amorphous InGaZnO_x (In/Ga/Zn molar ratio 1/2/1), Ga atom (bonded to 5 O at 1.85 to 2.04 Å), defect-free, melt-quenched sample 8 / DFT (r2SCAN) (remark: such values missed their lab check; a learned potential made the glass) / quadrupole coupling C_Q of ⁷¹Ga 12.9 MHz / field-gradient asymmetry η 0.25
amorphous oxide of In and Ga in the atomic ratio 1:5, Ga atom (bonded to 5 O; 2.68 Å from the defect) at interstitial H (charge -1; as a hydroxyl; nearest metals Ga at 2.2 Å, Ga at 2.3 Å, Ga at 2.3 Å, Ga at 2.6 Å and Ga at 2.7 Å) / HSE06 on r²SCAN geometries (remark: such values missed their lab check; a learned potential made the glass; metals trap two of the electrons, and in HSE06 such forms are almost never as stable as charge +1; includes a lasting rearrangement of the glass) / quadrupole coupling C_Q of ⁷¹Ga -21.2 MHz
amorphous oxide of Ga and Zn in the atomic ratio 2:1, Ga atom (with a share of the trapped electrons; neighbours O at 1.89, 1.91 and 1.97 Å; nearest metal Ga at 2.53 Å; 3.12 Å from the defect) at an O vacancy holding one H (charge -1; as H on metal; the missing O was bonded to 2 Ga and 1 Zn; nearest metals Ga at 1.8 Å, Ga at 1.9 Å, Ga at 3.1 Å, Ga at 3.1 Å and Zn at 3.3 Å) / LAK on r²SCAN geometries (remark: such values missed their lab check; a learned potential made the glass; metals trap two of the electrons) / quadrupole coupling C_Q of ⁷¹Ga -21.2 MHz / field-gradient asymmetry η 0.30
amorphous InGaZnO_x (In/Ga/Zn molar ratio 1/4/1), Ga atom (neighbours O at 1.83, 1.84 and 1.89 Å; H at 1.56 Å; nearest metal Ga at 3.12 Å; 1.5 Å from the defect) at an O vacancy holding two H (charge +2; as one H on metal and a hydroxyl; the missing O was bonded to 3 Ga; nearest metals Ga at 1.5 Å, Zn at 2.9 Å, Ga at 3.0 Å, Ga at 3.0 Å and Ga at 3.0 Å) / DFT (r2SCAN) (remark: such values missed their lab check; a learned potential made the glass; includes a lasting rearrangement of the glass) / quadrupole coupling C_Q of ⁷¹Ga -19.7 MHz / field-gradient asymmetry η 0.44
amorphous Ga2O3, Ga atom (bonded to 5 O at 1.87 to 2.04 Å), defect-free, quenched sample 8 / DFT (r2SCAN) (remark: such values missed their lab check; a learned potential made the glass; the sign means little, as η is near 1) / quadrupole coupling C_Q of ⁷¹Ga 8.1 MHz / field-gradient asymmetry η 0.96
amorphous oxide of In and Ga in the atomic ratio 1:2, Ga atom (bonded to 5 O at 1.88 to 2.00 Å), defect-free, melt-quenched sample 4 / HSE06 on r²SCAN geometries (remark: such values missed their lab check; a learned potential made the glass; the sign means little, as η is near 1) / quadrupole coupling C_Q of ⁷¹Ga -11.0 MHz
amorphous oxide of Ga and Zn in the atomic ratio 5:1, Ga atom (neighbours O at 1.84, 1.84, 1.87 and 1.87 Å; nearest metal Ga at 2.92 Å; 2.0 Å from the defect) at an O vacancy (charge +2; the missing O was bonded to 3 Ga; nearest metals Ga at 1.8 Å, Ga at 2.0 Å, Ga at 2.4 Å, Ga at 3.2 Å and Ga at 3.2 Å) / HSE06 on r²SCAN geometries (remark: such values missed their lab check; a learned potential made the glass) / quadrupole coupling C_Q of ⁷¹Ga 28.3 MHz / field-gradient asymmetry η 0.28
amorphous In-Ga-Zn oxide (In:Ga:Zn = 2:1:2), Ga atom (bonded to 4 O; 3.43 Å from the defect) at an O vacancy with one H 2.2 Å away (charge -1; as H on metal; the missing O was bonded to 2 In and 1 Zn; the metals nearest to the vacant site are Zn at 1.7 Å, In at 2.0 Å, In at 2.4 Å, Zn at 2.9 Å and Ga at 3.5 Å) / LAK on r²SCAN geometries (remark: such values missed their lab check; a learned potential made the glass; metals trap two of the electrons, and in HSE06 such forms are almost never as stable as charge +1) / quadrupole coupling C_Q of ⁷¹Ga 14.8 MHz
amorphous oxide of In and Ga in the atomic ratio 1:1, Ga atom (with a share of the trapped electrons; neighbours O at 1.86, 1.88 and 2.13 Å; nearest metal Ga at 2.58 Å; 1.56 Å from the defect) at an O vacancy holding one H (charge -1; as H on metal; the missing O was bonded to 1 In and 2 Ga; nearest metals Ga at 1.6 Å, Ga at 1.6 Å, In at 2.3 Å, In at 3.4 Å and Ga at 3.6 Å) / HSE06 on r²SCAN geometries (remark: such values missed their lab check; a learned potential made the glass; metals trap two of the electrons, and in HSE06 such forms are almost never as stable as charge +1) / quadrupole coupling C_Q of ⁷¹Ga 36.0 MHz / field-gradient asymmetry η 0.47
amorphous In-Ga-Zn oxide (In:Ga:Zn = 2:3:1), Ga atom (bonded to 5 O; 3.59 Å from the defect) at an O vacancy (charge 0; the missing O was bonded to 1 In, 2 Ga and 1 Zn; nearest metals In at 1.6 Å, Ga at 1.7 Å, Ga at 2.3 Å, Zn at 2.8 Å and Ga at 3.4 Å) / HSE06 on r²SCAN geometries (remark: such values missed their lab check; a learned potential made the glass) / quadrupole coupling C_Q of ⁷¹Ga 12.8 MHz
amorphous oxide of In and Ga in the atomic ratio 2:1, Ga atom (bonded to 4 O at 1.83 to 1.93 Å), defect-free, melt-quenched sample 4 / DFT (r2SCAN) (remark: such values missed their lab check; a learned potential made the glass) / quadrupole coupling C_Q of ⁷¹Ga 23.0 MHz / field-gradient asymmetry η 0.53
amorphous Ga-Zn oxide (Ga:Zn = 1:1), Ga atom (bonded to 4 O; 2.96 Å from the defect) at an O vacancy (charge +2; the missing O was bonded to 4 Zn; nearest metals Zn at 1.8 Å, Zn at 2.1 Å, Zn at 2.4 Å, Zn at 2.5 Å and Ga at 3.0 Å) / LAK on r²SCAN geometries (remark: such values missed their lab check; a learned potential made the glass) / quadrupole coupling C_Q of ⁷¹Ga 17.7 MHz
amorphous Ga-Zn oxide (Ga:Zn = 1:2), Ga atom (with a share of the trapped electrons; neighbours O at 1.86, 1.93 and 2.00 Å; nearest metal Zn at 2.60 Å; 1.72 Å from the defect) at an O vacancy (charge 0; the missing O was bonded to 1 Ga and 3 Zn; nearest metals Zn at 1.5 Å, Ga at 1.7 Å, Zn at 2.2 Å, Zn at 2.2 Å and Zn at 3.3 Å) / DFT (r2SCAN) (remark: such values missed their lab check; a learned potential made the glass) / quadrupole coupling C_Q of ⁷¹Ga 22.5 MHz / field-gradient asymmetry η 0.42
amorphous oxide of In and Ga in the atomic ratio 3:1, Ga atom (bonded to 4 O; 2.67 Å from the defect) at interstitial H (charge -1; as H on metal; nearest metals In at 1.9 Å, In at 2.0 Å, Ga at 2.7 Å, In at 3.2 Å and In at 3.2 Å) / DFT (r2SCAN) (remark: such values missed their lab check; a learned potential made the glass; usually not the lowest form at this charge; includes a lasting rearrangement of the glass) / quadrupole coupling C_Q of ⁷¹Ga 18.7 MHz / field-gradient asymmetry η 0.48
amorphous Ga-Zn oxide (Ga:Zn = 1:5), Ga atom (bonded to 4 O at 1.83 to 1.85 Å), defect-free, quenched sample 3 / HSE06 on r²SCAN geometries (remark: such values missed their lab check; a learned potential made the glass) / quadrupole coupling C_Q of ⁷¹Ga 12.1 MHz
amorphous InGaZnO_x (In/Ga/Zn molar ratio 3/1/2), Ga atom (bonded to 4 O; 3.66 Å from the defect) at an O vacancy holding one H (charge +1; as H on metal; the missing O was bonded to 1 In and 2 Zn; nearest metals Zn at 1.9 Å, Zn at 2.0 Å, In at 2.1 Å, In at 3.3 Å and Ga at 3.4 Å) / HSE06 on r²SCAN geometries (remark: such values missed their lab check; a learned potential made the glass) / quadrupole coupling C_Q of ⁷¹Ga -10.7 MHz